{"compound": "Pt3S4Te2", "space_group": "No. 12", "method": "DFT (PBEsol)", "density of states within about 0.2 eV of the Fermi level [states/eV per atom]": 0.251, "shear modulus (Hill average) [GPa]": 31.47, "Young's modulus (Hill average) [GPa]": 78.34, "Poisson's ratio (Hill average)": 0.245, "longitudinal speed of sound in a polycrystal [km/s]": 3.263, "transverse speed of sound in a polycrystal [km/s]": 1.897}